Computed values

Crystal & Space group & Theory & Result \\
\hline
tetragonal ZnRh₅Sc₄ & No. 123 & r²SCAN & 11 component of the elastic stiffness tensor in Voigt notation 257 GPa; 12 component of the elastic stiffness tensor in Voigt notation 108 GPa; 13 component of the elastic stiffness tensor in Voigt notation 104 GPa; 33 component of the elastic stiffness tensor in Voigt notation 269 GPa; 44 component of the elastic stiffness tensor in Voigt notation 62.8 GPa; 66 component of the elastic stiffness tensor in Voigt notation 70.1 GPa \\
MgMn2O(PO4)2 & Pnma & HSE & theoretical bandgap energy 2.41 eV \\
triclinic C₁₀H₅IO₃ & No. 2 & r2SCAN+rVV10 & 45 component of the elastic stiffness tensor in Voigt notation -0.2 GPa; 46 component of the elastic stiffness tensor in Voigt notation 0.3 GPa; 56 component of the elastic stiffness tensor in Voigt notation 0.6 GPa \\
triclinic C₁₆H₄F₁₀N₄ & No. 2 & r2SCAN+rVV10 & mean Bader atomic volume of carbon 7.6 Å3; mean Bader atomic volume of hydrogen 5.8 Å3; mean Bader atomic volume of nitrogen 15.5 Å3; mean Bader atomic volume of fluorine 14.3 Å3 \\
C8H13Cl2N5O4Zn & P-1 & r2SCAN+rVV10 & number of electrons in occupied 2p states per N atom 3.6; occupied N 2p band center relative to the valence band maximum -5.35 eV; number of electrons in occupied 1s states per H atom 0.6; occupied H 1s band center relative to the valence band maximum -6.49 eV; number of electrons in occupied 3p states per Cl atom 5.7; occupied Cl 3p band center relative to the valence band maximum -1.83 eV \\
orthorhombic Ni₆Fe₅Ge & No. 71 & r²SCAN & saturation magnetic polarisation Js 1.54 T; P(EF) -42 % \\
orthorhombic Y₃SbS & No. 63 & r2SCAN+rVV10 & 44 component of the elastic stiffness tensor in Voigt notation 30.8 GPa; 55 component of the elastic stiffness tensor in Voigt notation 51.6 GPa; 66 component of the elastic stiffness tensor in Voigt notation 66.8 GPa \\
triclinic Np₂LiNa₃O₆ & No. 2 & r²SCAN & hole effective mass at 17° from the normal to the ab plane 10 mₑ \\
hexagonal NiTi₃Zr₃Sb₂ & No. 189 & r²SCAN & V/N 19.5 Å³/atom \\
orthorhombic InNi₃ & No. 59 & r²SCAN & maximum spin moment within an atomic sphere 0.40 μB \\
Mn2PaF11 & C2/c & r2SCAN+U & principal EFG component Vzz at the Mn site 4.27 ×10²¹ V/m²; EFG asymmetry (Mn) 0.44; magnitude of CQ(Mn) 34.1 MHz; maximum manganese nuclear quadrupole resonance (NQR) frequency 9.87 MHz \\
tetragonal Zn₂Rh₄ZrHf & No. 123 & r²SCAN & Hf–Rh nearest-neighbor distance 2.70 angstrom; Rh–Zn nearest-neighbor distance 2.70 angstrom; Zr–Rh nearest-neighbor distance 2.71 angstrom \\
cubic GaIrTi₆ & No. 200 & r²SCAN & optical reflectivity R at 450 nm 52 %; optical reflectivity R at 550 nm 59 %; optical reflectivity R at 633 nm 61 %; optical reflectivity R at 650 nm 61 % \\
Nb12PtGa3 & Pmmm & r²SCAN & width of the hyperbolic frequency range 0.00 eV; mean imaginary part of the interband dielectric function from 800 to 2500 nm 60 \\
tetragonal Ca₂Pd₄Ge₃Bi & No. 115 & r²SCAN & theoretical energy gap including spin-orbit interaction 0.00 eV \\
tetragonal Au₆SrGe₂ & No. 123 & r²SCAN & unscreened plasma energy of the conduction electrons 5.34 eV; lowest bare plasma energy over all polarisations 4.99 eV; position of the lowest plasmon resonance 11.44 eV; −ε′/ε″ (633 nm) 0.27; total solar absorptance of an opaque surface 36 %; VLT (10 nm film) 22 % \\